Ba₃TaS₆ [C2/m] was studied in DFT (PBEsol), where its volume equals 27 Å³/atom.

ordered SnZnTe₀.₅S₀.₅Se [P3m1] was studied in r2SCAN+rVV10, where its volume equals 28 Å³/atom.

YAlO2S [P4mm] (-1.2% biaxial strain in the (001) plane) was studied in LAK, where its median energy of the optical transitions equals 8.840 eV.

Within rVV10, MnRu₂As [P4/mmm] (spins 120° spiral) is found to have a magnetic moment of 0.0 μB/atom.

Within DFT (r2SCAN), SrSn₂ [C2/m] is found to have a density of states within about 0.4 eV of the Fermi level of 0.113 states/eV per atom.

Hg7In [Fm-3m] was studied in DFT (r2SCAN), where its density of states within about 0.2 eV of the Fermi level equals 0.187 states/eV per atom, its elastic constant C11 equals 26.03 GPa, its elastic constant C12 equals 20.71 GPa and its elastic constant C44 equals 4.91 GPa.

Within DFT (LDA), ordered Ge₁.₅Si₁.₅C₂ [Imm2] (remark: doubtful: it includes the strain energy of another functional's geometry) is found to have a formation energy of 0.3 eV/atom.

Within hybrid DFT (HSE06), ordered GeSe₀.₂₅Te₀.₇₅ [Cm] (-1.2% biaxial strain in the (001) plane) is found to have a strain normal to the (001) plane of 1.036 %.